r2SCAN run on copper(I) iodide (CuI) (F-43m), in shear on (111) along [11-2], other stresses relaxed finished: length of the most stretched Cu–I bond at 0% shear strain = 2.604 Å, length of the most stretched Cu–I bond at 1.4% shear strain = 2.607 Å, length of the most stretched Cu–I bond at 3.5% shear strain = 2.606 Å, length of the most stretched Cu–I bond at 7% shear strain = 2.609 Å, length of the most stretched Cu–I bond at 10.5% shear strain = 2.613 Å, length of the most stretched Cu–I bond at 14% shear strain = 2.618 Å